Computed values

Within r2SCAN with semicore states, a Zn atom (bonded to 4 O at 1.93 to 2.04 Å) in a-In–Ga–Zn–O with cation ratio In:Ga:Zn = 1:3:6 (quenched structure 6, no defects) (remark: such values missed their lab check; a learned potential made the glass) is found to have a zinc-67 quadrupolar coupling C_Q of 17.7 MHz.

A C atom (in C2H5OSb; bonded to 3 H and C) of the adsorbed product of the step O-H* + O-Sb(OEt)2* → (O)2Sb(OEt)* + EtOH (earlier: Sb(OEt)3 binds at O-H and loses OEt as EtOH) on amorphous SiO2 surface with OH at an areal density of 4.1 nm⁻² (at a coverage of 0.69/nm²) was studied in r2SCAN ΔSCF on r2SCAN+rVV10 geometries (remark: its lab check passed, but had no case like this; one small patch, and a learned potential made the glass; the surface is metastable, as it has a lower form; the product may have lower forms; less sure, as electrons probably drifted into a level that the hole pulls down), where its C 1s binding energy (referenced to the vacuum level of the adsorbate-free surface, calibrated to one measured line) equals 290.23 eV.

the reaction AlClI2* → AlClI* + I* on Al/Cu-terminated θ-CuAl2(101) was studied in RPBE//rev-vdW-DF2, where its barrier height from the adsorbed reactant to the transition state equals 0.02 eV and its ETS − E(gas-phase reactant) equals -0.90 eV.

Within PBEsol on HSE06 geometries, the C–Sc complex (C(O)–Sc(Hf)) in monoclinic HfO2 [P21/c] (charge +1, spin 1, on the O site with 3 Hf at a mean 2.08 Å, about C1 symmetry, nucleus: C with 1 O at 1.32 Å, 1 Sc at 2.31 Å and 2 Hf at 2.45 to 2.46 Å, part of the defect and with the most spin) (remark: the ground state is unsure) is found to have an isotropic HFCC for ¹³C of 41.4 MHz, a dipolar part of the ¹³C hyperfine interaction, (A∥ − A_iso)/2 of -27.4 MHz and an integrated spin magnetization in the atom's Voronoi volume of 1.108 electrons.

Within DFT-HSE06, substitutional Au on the Al site (Au(Al)) in wurtzite AlN (charge +1, spin 3/2, about C3v symmetry, nucleus: N with 4 Al at 1.87 to 1.90 Å, 4.8 Å from the atom with the most spin, mean of 6 alike) is found to have an a_iso(¹⁴N) of 0.76 MHz, a dipolar hyperfine coupling T of ¹⁴N (A∥ = A_iso + 2T) of 0.54 MHz, an e²Qq/h (¹⁴N) of -0.04 MHz, an integrated spin magnetization in the atom's Voronoi volume of 0.026 electrons, a Ns↑ − Ns↓ in the atom's PAW sphere of 0.001 electrons and a spin-up minus spin-down p occupation in the atom's PAW sphere of 0.020 electrons.

The etch step SF6(g) → F (on 3 Co) + SF5 (on 2 Co), where the SF5 is held only through its F, with no bond from its S to the surface (SF6 breaking its S-F bond) on clean Co(0001) (0.84 nm² surface cell) was studied in transition-state theory on RPBE//r2SCAN+rVV10 (remark: not checked against measurements; a lower path may exist), where its log10(rate/s⁻¹) per free site, from the gas at 1 Torr and 25 °C equals -7.4, its log10(rate/s⁻¹) per free site, from the gas at 1 Torr and 250 °C equals -2.5 and its log10(rate/s⁻¹) per free site, from the gas at 1 Torr and 600 °C equals 0.3.

Within DFT-HSE06, interstitial O near the polar-face SiO2/4H-SiC interfaces, model 3 (SiO2/4H-SiC interface 1 (Si face, (0001)), 4.6 Å into the 4H-SiC, bonded to 1 C and 1 Si for q = 0, to 3 Si for q = -2) (remark: one site in one model) is found to have a total spin moment in charge state 0 of 0.00 Bohr magnetons, a d_min of the O atom (bond to C, q = 0) of 1.389 Å and an intrinsic atomic orbital charge, O atom, q = 0 of -0.67 e.

Within G0W0@ωB97X-D3(BJ)//ωB97X-D3(BJ), gaseous Zn(NHtBu) (name: (tert-butylamido)zinc) (remark: not checked against measurements) is found to have an IE of occupied level 19, numbered from the top with degenerate levels merged of 22.2 eV, an IE of occupied level 20, numbered from the top with degenerate levels merged of 23.6 eV and an IE of occupied level 21, numbered from the top with degenerate levels merged of 26.8 eV.

Within DFT-r2SCAN, oxygen vacancy near the Al2SiO5/GaN(0001) interface (3.7 Å into a-Al2SiO5 from interface 2, N-face GaN(000-1)/a-Al2SiO5, site bonded to 1 Al and 1 Si) (remark: one site in one model; includes a wider rearrangement of the stack; not converged with the cell's size; a lower structure may be missing; the same calculation in HSE06 missed its lab check) is found to have a U_eff (q = +1) of -0.73 eV.

a single germanium vacancy near the boundary between SiO2 and (001) Si0.5Ge0.5 pseudomorphically strained to silicon (3.3 Å into Si0.5Ge0.5 from interface 2, local environment 2 Ge + 2 Si) was studied in DFT-r2SCAN (remark: one site in one model; one charge is only metastable; a nearby site is lower; a lower state of another sort isn't counted; not converged with the cell's size; the same calculation in HSE06 missed its lab check), where its (0/-1) charge transition level above the VBM of Si0.5Ge0.5 equals -0.13 eV.

Within DFT-PBEsol, the solute Mo on the (111) surface of Rh [Fm-3m] (unreconstructed, with the B step (close-packed, with a triangular microfacet), on the vicinal (332) surface with terraces 12.3 Å wide, one Mo per 8.0 Å of step, with Mo in place of a step-edge Rh atom) is found to have a z − z(unrelaxed step edge) of -0.16 Å, a lateral position relative to the bulk-terminated step edge (lower-terrace side positive) of -0.15 Å and a shortest molybdenum-rhodium distance of 2.46 Å.

the silyl-transfer reaction ReCl5 + Si2H6 → Re(SiH3)Cl4 + SiH3Cl in the gas phase was studied in PBE0-D3(BJ)//ωB97X-D3(BJ) (remark: not checked against measurements; strong spin-orbit coupling is left out), where its heat of reaction ΔH at 298 K equals -55.5 kJ/mol.